According to RPA@r2SCAN, KHCl2 (space group P21/m) (remark: doubtful: it includes the strain energy of another functional's geometry) has an E<sub>f</sub> of -1.38 eV atom⁻¹.

At the OFR2 level, Ru<sub>8</sub>Ge (space group #139) shows a density of states within about 0.2 eV of the Fermi energy of 0.876 states/eV per atom.

At the MACE-MPA-0 (machine-learned potential) level, MgPd2Ag (space group P4/mmm) shows an E<sub>f</sub> of -0.46 eV atom⁻¹.

At the HSE06 hybrid DFT level, Au7AgCuSn3 (space group Imm2) shows a density of states within about 0.4 eV of the Fermi energy of 0.271 states/eV per atom.

According to PET-OMat-S (machine-learned potential), Pd<sub>3</sub>V (space group #69) (ε<sub>biax</sub> = +2% in the (001) plane) has an energy relative to the unstrained structure of 7.178 meV per atom and a mean in-plane stress σ<sub>∥</sub> (positive = tensile) of 3.696 GPa.

According to SOGGA, kesterite-type Cu<sub>2</sub>ZnGeSe<sub>4</sub> (remark: doubtful: it includes the strain energy of another functional's geometry) has an E<sub>f</sub> of -0.30 eV atom⁻¹.

According to PBEsol+SOC, Bi<sub>2</sub>UO<sub>6</sub> (space group #164) ((0001) biaxial strain, ε<sub>∥</sub> = +3%, ε<sub>⊥</sub> = 0) (remark: doubtful) has an effective mass of electrons of 8.76 m0.

According to PET-OMat-S (machine-learned potential), CuCo<sub>2</sub>Zr<sub>2</sub> (space group #71) (remark: without LO-TO splitting) has a highest Γ-point phonon frequency of 255 cm^-1.

According to HSE06 hybrid DFT, Pd<sub>4</sub>MgO<sub>8</sub> (space group #166) (applied [11-20]–[1-100] shear of +3.6%) has an energy relative to the unstrained structure of -83.87 meV per atom and a shear stress σ<sub>s</sub> of -2.660 GPa.

According to HSE06 hybrid DFT, Zn<sub>2</sub>Au<sub>2</sub>F<sub>7</sub> (space group #12) (remark: doubtful: the average over energy may be far from the value at the Fermi level itself, and can even change the other way) has a density of states within about 0.4 eV of the Fermi energy of 0.238 states/eV per atom.

At the HLE17 level, Ga2STe2 (space group Imm2) (-1.5% biaxial strain in the (100) plane) shows a calculated VBM–CBM gap of 1.77 eV.

At the HSE06 hybrid DFT level, Sn<sub>4</sub>CSi<sub>3</sub> (space group #38) shows a density of states within about 0.2 eV of the Fermi energy of 0.039 states/eV per atom.

At the HSE06 hybrid DFT level, Be<sub>2</sub>AsN<sub>3</sub> (space group #36) shows a crystal density of 4.380 g/cm³, an average nearest-neighbor distance of 1.748 Å, an a of 8.679 Å, a b of 4.997 Å, a c-axis lattice parameter of 4.719 Å and an As-site bond length averaged over the 4 nearest neighbours of 1.796 Å.

According to HSE06 hybrid DFT, Ga<sub>2</sub>B<sub>3</sub>N<sub>5</sub> (space group #8) has an a of 9.160 Å, a b of 2.767 Å, a c-axis lattice parameter of 6.929 Å, a crystal density of 5.171 g/cm³, an average nearest-neighbor distance of 1.634 Å and a lattice angle β of the conventional cell of 117.8 degrees.

According to revM06, MnLi<sub>2</sub>Cl<sub>4</sub> (space group #121) (all spins aligned parallel) has a net spin moment of 0.71 Bohr magnetons per atom.

According to DFT (PBEsol), PtIrRuMo<sub>3</sub> (space group #38) has a volume per atom of 14.6 Å³ per atom.

At the MACE-MPA-0 (machine-learned potential) level, NiCuLuGe<sub>2</sub> (space group #119) shows an elastic constant C<sub>44</sub> of 53.76 GPa, a Poisson's ratio (Hill) of 0.331, a longitudinal wave speed c<sub>L</sub> in a polycrystal of 4.471 km s⁻¹, an aggregate shear-wave velocity V<sub>S</sub> of 2.246 km s⁻¹ and a Debye temperature from elastic constants of 296.9 K.

According to r2SCAN meta-GGA, Ga<sub>2</sub>In<sub>4</sub>P<sub>3</sub>As<sub>3</sub> (space group #115) has a calculated smallest valence-to-conduction band gap at the same k-point of 0.689 eV.

According to rVV10, C<sub>3</sub>H<sub>5</sub>N<sub>9</sub> (space group #2) (under 3 GPa) (remark: doubtful) has a reciprocal of the direction-averaged inverse hole effective mass of 4.530 m0.

At the r2SCAN meta-GGA level, AlCsTe<sub>2</sub> (space group #40) shows an E<sub>f</sub> of -0.99 eV atom⁻¹.

According to HSE06@PBE, GaAlN2 (space group Cm) (-2.4% biaxial strain in the (001) plane) has a calculated smallest valence-to-conduction band gap at the same k-point of 4.455 eV.

According to r2SCAN meta-GGA, Mg2Sc2Ta (space group I4/mmm) has a crystal density of 4.847 g/cm³, an average nearest-neighbor distance of 3.016 Å, an a of 3.016 Å, a c-axis lattice parameter of 24.06 Å and a Ta-site bond length averaged over the 12 nearest neighbours of 3.057 Å.

At the r2SCAN meta-GGA level, MnPtNi2N (space group P4/mmm) (spins up-up-down) shows a net spin moment of 0.42 Bohr magnetons per atom.

At the SCAN level, IrBa (space group #62) shows a density of states within about 0.2 eV of the Fermi energy of 0.424 states/eV per atom.